At the r²SCAN level, a Gd substitutional on Mo in molybdenum phosphide (MoP) (P3m1) (1 in 18) shows a density of states within about 0.4 eV of the Fermi level of 0.408 states/eV per atom, a spin polarisation near the Fermi level of 0.21 %, a net spin moment of the cell of 7.016 μB and a largest spin moment on one atom of 6.795 μB. At the optB86b-vdW level, a Ca2CrN3(100) slab (P-1) (4.7 Å film) shows an electron affinity of 2.14 eV. According to SG4, the (100) surface of Ta5Pt (C2/m) (14.4 Å film) (remark: doubtful: it includes the strain energy of another functional's geometry) has a surface energy of 3.72 J/m2. At the GGA-PBEsol level, a HfRhPdSn(110) slab (F-43m) (9.2 Å film) shows a surface energy of 1.45 J/m2. At the HSE level, a HfPd2In(110) slab (P4/mmm) (7.1 Å film) shows a work function of 4.31 eV. At the DD-r2SCANH level, the neutral In vacancy (site 2 of 6) in In3GaSe2S2 (P3m1) (48-atom cell) shows a theoretical widest gap near the Fermi level of 0.919 eV and a theoretical gap between filled and empty levels of 0.000 eV. At the BEEF-vdW level, a TiCoGe(100) slab (Pnma) (6.1 Å film) shows a work function of 3.45 eV. According to HSE, Sc2Co4MgZn (Amm2) has a density of states within about 0.4 eV of the Fermi level of 0.408 states/eV per atom. At the GGA-PBEsol level, KLiPdCl6 (P312) shows a lowest optical phonon at the zone centre (negative if imaginary) of 37.58 cm⁻¹. According to r2SCANh, a Sn substitutional on Si (site 2 of 5) in Ge9Si5 (Cm) (1 in 15) has a theoretical widest gap near the Fermi level of 1.146 eV and a theoretical gap between filled and empty levels of 1.146 eV. At the r2SCAN-L level, a Mg2Sc2Pd(110) slab (I4/mmm) (9.2 Å film) shows a work function of 3.44 eV. At the HSE level, the (110) surface of fergusonite LaNbO4 (C2/c) (14.6 Å film) shows a mean distance to the nearest neighbour of 1.944 Å, a distance between the film's outermost nuclei of 13.83 Å and a shortest distance between two atoms of 1.818 Å. At the mBEEF level, AuCu2InS4 (I-42m) (remark: doubtful: the average over energy may be far from the value at the Fermi level itself, and can even change the other way) shows a density of states within about 0.4 eV of the Fermi level of 0.586 states/eV per atom. At the HSE level, Pu4Sb3P (Pm-3m) shows a density of states within about 0.4 eV of the Fermi level of 0.416 states/eV per atom, a spin polarisation near the Fermi level of 83.09 % and a largest spin moment on one atom of 5.014 μB. At the r²SCAN level, a Ga substitutional on In (next to 3 As and 1 P) in In2Al4P3As3 (P3m1) (1 in 8) shows a substitution energy of -0.39 eV. According to BEEF-vdW, the (101) face of zinc silicate (Zn2SiO4) (I-42m) (4.0 Å film) has an electron affinity of 4.53 eV. According to LDA, Pb substituting for In in ScInS2 (R-3m) (1 in 7) (remark: doubtful) has a net spin moment of the cell of 0.332 μB and a largest spin moment on one atom of 0.109 μB. At the vdW-DF2 level, the neutral Sr vacancy in SrCa2YPt (P4/mmm) (30-atom cell) shows a density of states within about 0.4 eV of the Fermi level of 0.799 states/eV per atom. According to GGA-PBEsol, a Zn substitutional on B in a sheet of uranyl metaborate (UB2O6) (1 in 6) has a lattice constant a of 4.129 Å, a lattice constant b of 13.18 Å, a height between the outermost atoms of 3.710 Å, a mean distance from the doped site to its 3 nearest neighbours of 1.907 Å and a change in area per atom of 2.737 %. According to r²SCAN, the (100) surface of Mg2CdZnSe4 (I-42m) (5.9 Å film) has a surface energy of 1.08 J/m2. According to HSE, YZr4Ru5 (P4/mmm) (remark: doubtful: it includes the strain energy of another functional's geometry) has a formation energy of -0.83 eV/atom. According to HSE, a neutral Li interstitial in LaTl5S4 (P-1) (30-atom cell, from the pure elements) (remark: doubtful: it includes the strain energy of another functional's geometry) has a formation energy of -0.43 eV. According to mBEEF, a neutral B interstitial in V2Ru (I4/mmm) (27-atom cell, Ru-rich) (remark: doubtful: it includes the strain energy of another functional's geometry) has a formation energy of 1.83 eV. According to rVV10, BiInS3 (Cm) has a bulk modulus of 39 GPa. According to HSE06+D3(BJ), In3Si3PTe8 (P1) (middle pair) (remark: doubtful: the moment doesn't fit the electron count, so bands are partly filled on this k-mesh) has a theoretical widest gap near the Fermi level of 0.740 eV, a theoretical gap between filled and empty levels of 0.000 eV, a net spin moment of the cell of 0.754 μB and a largest spin moment on one atom of 0.066 μB. At the SOGGA level, the neutral O vacancy in Y6In2NO (Fm-3m) (40-atom cell) shows a density of states within about 0.4 eV of the Fermi level of 0.550 states/eV per atom. At the GGA-PBEsol level, a Li substitutional on Si in zinc-blende silicon carbide (1 in 27) (remark: doubtful: two programs disagree under PBEsol) shows a net spin moment of the cell of 0.185 μB. According to TASK, the neutral P vacancy (site 1 of 3) in Ga8P3As5 (Cm) (32-atom cell) (remark: doubtful) has a net spin moment of the cell of 0.333 μB and a largest spin moment on one atom of 0.088 μB. According to GGA-PBEsol, a (11-20)-oriented slab of Rb2K2BeAs2 (about 8 Å thick (on the ordered crystal's own axes), with Mg for the outermost Be) has an ionization potential of 2.94 eV. At the HSE level, a (100) film of Sr2NiO3Cl (about 8 Å thick, with Co for the outermost Ni) (remark: doubtful) shows an electron affinity of 4.76 eV. At the r²SCAN level, the (11-20) surface of Cr2AlC (R-3m) (7.0 Å film) shows a work function of 4.17 eV. At the GGA-PBEsol level, a Re substitutional on Pd in B2 PdCu (1 in 16) (remark: doubtful) shows a density of states within about 0.4 eV of the Fermi level of 0.779 states/eV per atom.